Simulation summary

At the DFT (r2SCAN) level, Ce4Mn4SiGe3 in I4mm (at 5 GPa) shows an atomic volume of 18.1 A^3/atom.